Simulation summary

Calculations on WMo5 intermetallic (#65) with r2SCAN yield a smallest molybdenum–molybdenum separation d_min of 2.73 Å and a minimum tungsten–molybdenum bond distance d_min of 2.73 Å.

Calculations on Y2Ni3CuAl4 intermetallic (#115) with r2SCAN yield a minimum nickel–aluminum bond distance d_min of 2.35 Å, a minimum copper–aluminum bond distance d_min of 2.40 Å and a minimum yttrium–aluminum bond distance d_min of 3.14 Å.

Calculations on CaMgZn11 (C2/m) with r2SCAN yield a smallest zinc–zinc separation d_min of 2.55 Å, a minimum magnesium–zinc bond distance d_min of 2.62 Å and a minimum calcium–zinc bond distance d_min of 3.16 Å.

With r2SCAN, we obtain for Sr3GeO5 (#215) a minimum germanium–oxygen bond distance d_min of 1.75 Å and a minimum strontium–oxygen bond distance d_min of 2.53 Å.

Calculations on the potassium ytterbium mercury fluoride K2YbHgF6 (#5) with r2SCAN yield a minimum ytterbium–fluorine bond distance d_min of 2.14 Å, a minimum mercury–fluorine bond distance d_min of 2.50 Å and a minimum potassium–fluorine bond distance d_min of 2.62 Å.

With r2SCAN, we obtain for the rhodium vanadium germanide Rh2VGe (#139) a minimum rhodium–germanium bond distance d_min of 2.65 Å and a minimum rhodium–vanadium bond distance d_min of 2.65 Å.

Calculations on KCuMnSe2S (#63) with r2SCAN yield a minimum copper–sulfur bond distance d_min of 2.26 Å, a minimum copper–selenium bond distance d_min of 2.38 Å, a minimum manganese–selenium bond distance d_min of 2.55 Å and a minimum potassium–sulfur bond distance d_min of 3.24 Å.

Calculations on BaIrZn2Sn intermetallic (#123) with r2SCAN yield a minimum iridium–zinc bond distance d_min of 2.47 Å, a minimum iridium–tin bond distance d_min of 2.53 Å and a minimum barium–tin bond distance d_min of 3.49 Å.

Calculations on CaPtZn3 intermetallic (#63) with r2SCAN yield a minimum platinum–zinc bond distance d_min of 2.47 Å and a minimum calcium–zinc bond distance d_min of 3.13 Å.

Calculations on Sc3MgZn2 intermetallic (#123) with r2SCAN yield a minimum scandium–zinc bond distance d_min of 2.86 Å and a minimum scandium–magnesium bond distance d_min of 3.15 Å.

Calculations on the francium thulium mercury selenide FrTmHgSe3 (#63) with r²SCAN+rVV10 yield a minimum mercury–selenium bond distance d_min of 2.58 Å, a minimum thulium–selenium bond distance d_min of 2.86 Å and a minimum francium–selenium bond distance d_min of 3.68 Å.

Calculations on the calcium rhodium silicide Ca2RhSi2 (#12) with r2SCAN yield a minimum rhodium–silicon bond distance d_min of 2.37 Å, a smallest silicon–silicon separation d_min of 2.46 Å and a minimum calcium–silicon bond distance d_min of 2.95 Å.